First-principles data

## gas-phase dissociative ionization e⁻ + BiMe2 → BiMe⁺ + CH3 + 2 e⁻
PBE0-D3(BJ)//ωB97X-D3(BJ) results
remark: not checked against measurements
0 K thermochemical limit for the reaction: 9.27 eV

## GaInZnO₄ (R3m), B atom occupying a Zn lattice site, ordered structure, charge state +1, phonon-carrier scattering neglected, defect concentration 1×10²⁰ cm⁻³, directionally averaged
r2SCAN + T-matrix and Boltzmann transport results
remark: this method missed its lab check on dopants that give free carriers; the defect's scattering is probably a little low; the real, disordered material conducts heat much less well
lattice thermal conductivity (T = 300 K, boundary mean free path Λ_b = 20 nm): 4.70 W/mK
lattice thermal conductivity (T = 300 K, boundary mean free path Λ_b = 100 nm): 7.84 W/mK
lattice thermal conductivity (T = 300 K, boundary mean free path Λ_b = 1000 nm): 13.4 W/mK